Computed values

Q: What does GGA-PBE give for cubic AlNaCs2F6?
A: The heat of formation is -3.13 eV per atom.

Q: What does r²SCAN+rVV10 give for triclinic VS2Br2 in P-1?
A: The net magnetization is 0.00 μ_B/atom.

Task: estimate the r²SCAN result for trigonal Pd2KH2 in P-3m1.
Answer: H s component of N(EF) 0.049 per eV per atom of any kind

Task: estimate the r²SCAN result for orthorhombic Gd2B3C2 in Cmmm.
Answer: net magnetization 0.00 μ_B/atom